H-covered Si(110) surface, band of the Si-H stretch of SiH bonded to Ge and two Si (one mode per cell) at the reacting site after the step H* + H* → H2(g) (at two bonded surface atoms (Ge-H and Ge-H)), 1.3 nm² cell by r2SCAN+rVV10 (remark: the product may have lower forms) → average length of the stretching bonds 1.498 Å, Cartesian interatomic force constant along the bond 15.6 eV/Å²